Q: What does MS1 give for I substituting for S (site 4 of 4) in TaS4 in C2/c (1 in 32) (remark: doubtful: it includes the strain energy of another functional's geometry)?
A: The substitution energy is 0.30 eV.

Q: What does HSE06 give for a (001)-oriented calcium peroxide surface in Immm, orthorhombic (9.1 Å thin film)?
A: The computed lowest direct bandgap is 4.091 eV.

Q: What does MACE-MPA-0 (machine-learned potential) give for CuNiZn2Si in P2/m?
A: The Debye temperature ΘD from the average sound velocity is 384.1 K.

Q: What does r2SCAN give for vanadium substituting for silicon (site 1 of 2) in two-layer pseudowollastonite (calcium metasilicate) (1 of 6 replaced)?
A: The substitution energy is 1.77 eV.

Q: What does PBEsol give for nitrogen substituting for oxygen (N_O) in a sheet of CdSn₂O₂Br₂ (x_N = 16.7%)?
A: The ionization potential (IP) is 5.63 eV.

Q: What does HSE12s give for a (010)-oriented Ga₂SSe₂ surface in Cm, monoclinic (7.5 Å thin film)?
A: The ionization potential (IP) is 6.77 eV.

Q: What does HSE06 give for a neutral boron vacancy defect (Vac_B) in SrZnB₂O₅ in C2, monoclinic (27-atom cell, μi = μi(pure element)) (remark: doubtful: it includes the strain energy of another functional's geometry)?
A: The energy of formation is 8.70 eV.

Q: What does MS0 give for InGaAl₄Se₆ in Cm, monoclinic (remark: doubtful)?
A: The conduction-band effective mass is 0.60 m₀.

Task: estimate the PBEsol result for Re₃As₇ in Im-3m, cubic.
Answer: electronic DOS in a window of about ±0.4 eV centered on the Fermi energy 0.474 states/eV per atom

Task: estimate the r2SCAN result for a (11-20)-oriented ordered Cd₀.₂Hg₀.₆Zn₀.₂Te surface in R3m, rhombohedral (9.1 Å thin film).
Answer: average nearest-neighbor distance 2.725 Å, slab thickness between the outermost nuclei 7.623 Å and shortest nearest-neighbor distance 2.602 Å

Q: What does BEEF-vdW give for IrAl₂ in Cmcm, orthorhombic (remark: doubtful: it includes the strain energy of another functional's geometry)?
A: The formation energy is -0.78 eV per atom.

Task: estimate the HSE06 result for BaMnAs₂O₈ in C2/m, monoclinic (remark: not the ground state).
Answer: magnetic moment 0.25 μB/atom

Q: What does HSE06 give for a (10-10)-oriented Sc₂Fe₃Si surface in P6₃/mmc, hexagonal (8.5 Å thin film)?
A: The magnetic moment is 1.04 μB/atom.

Q: What does SG4 give for a (10-10) surface slab of MgCu₃Zn₂ (roughly 11 Å in thickness, outermost Cu sites occupied by Ag)?
A: The work function φ is 4.14 eV.

Task: estimate the HSE06 result for a (11-20)-oriented Ga₂AlB₂As₅ surface in R3m, rhombohedral (7.5 Å thin film).
Answer: computed lowest direct bandgap 1.756 eV

Q: What does PET-OMAD-S (machine-learned potential) give for ZnCd3Hg4Te8 in Cm?
A: The cell volume per atom is 33.6 Å3/atom.

Task: estimate the AM05 result for Li substituting for Sc in rock-salt ScSe in Fm-3m (1 in 16).
Answer: electronic DOS in a window of about ±0.4 eV centered on the Fermi energy 0.579 states/eV per atom

Q: What does vdW-DF give for a freestanding sheet of InSb₃S₂Te₄ in P1, triclinic (1-layer)?
A: The computed electronic band gap is 0.67 eV.

Q: What does LDA give for a (110)-oriented InSn surface in I4₁/amd, tetragonal (5.1 Å thin film) (remark: doubtful: it includes the strain energy of another functional's geometry)?
A: The surface formation energy is 0.59 J m-2.

Task: estimate the LDA result for CoCuSn₂ in P-3m1, trigonal (remark: doubtful: it includes the strain energy of another functional's geometry).
Answer: formation energy 0.01 eV per atom

Q: What does SevenNet-l3i5 (machine-learned potential) give for Sc₂Zr₃Zn₂ in R3m, rhombohedral?
A: The C44 is 16.63 GPa, the Poisson's ratio from the Hill-averaged bulk and shear moduli is 0.388, the polycrystalline longitudinal elastic wave velocity vl is 3.925 km/s, the aggregate shear-wave velocity VS is 1.679 km/s and the Debye temperature ΘD from the average sound velocity is 205.9 K.

Q: What does PBEsol give for a (110)-oriented ZrRuIrAl surface in F-43m, cubic (4.4 Å thin film)?
A: The surface formation energy is 2.19 J m-2.

Task: estimate the HSEsol result for ScNi₄Au in F-43m, cubic.
Answer: electronic DOS in a window of about ±0.4 eV centered on the Fermi energy 0.515 states/eV per atom

Q: What does HSE06 give for a neutral Ag-on-S antisite in AgS2 in Pa-3 (24-atom cell, S-rich) (remark: doubtful: it includes the strain energy of another functional's geometry)?
A: The energy of formation is 0.74 eV.